rhombohedral ordered Hg0.5Cd0.5Se0.5S0.5 (R3m), S vacancy defect (v_S), at the allowed chemical potentials that minimize its formation energy | r2SCAN+rVV10 with HSE06 band edges (remark: further charges may be stable) | E_f(q = +2, EF = E_VBM): 0.70 eV | E_f(q = 0, EF = E_VBM): 1.29 eV
Na14Mg2Te9 (P-3), Li on Mg's site | r2SCAN+rVV10 with HSE06 band edges (remark: further charges may be stable) | zero-phonon line for electron capture in charge state 0: 1.94 eV | dFC (electron capture, initial charge state 0): 0.57 eV | average phonon energy for electron capture in charge state 0: 22 meV | lower bound on the HR factor for electron capture at charge 0: 26.1 | classical barrier for nonradiative electron capture in the 0 charge state: 0.83 eV | luminescence band maximum for radiative capture of an electron by the defect with charge 0: 1.37 eV
Ag0.5Cu0.5AlO2 (R-3m), random alloy | r2SCAN meta-GGA | alloy mixing energy E_mix: 13.7 meV/atom | Ω (regular solution model): 0.219 eV per shared site | density ρ: 5.75 g/cc | relative volume deviation from Vegard's law: -0.1 %
SrMgP3O2N5 (P21/c), N vacancy, site 4e at 0.32 0.02 0.7, in the growth that favours it most | r2SCAN with HSE06 band edges (remark: further charges may be stable) | E_f(q = +1, EF = E_VBM): -0.50 eV | E_f(q = 0, EF = E_VBM): 2.45 eV | E_f(q = -1, EF = E_VBM): 5.60 eV | E_f(q = -2, EF = E_VBM): 11.29 eV | E_f(q = -3, EF = E_VBM): 17.15 eV